DFT results

tetragonal FeHf4Ir3 in #139 was studied in PBEsol (remark: without LO-TO splitting), where its highest zone-center phonon frequency equals 180 cm⁻¹.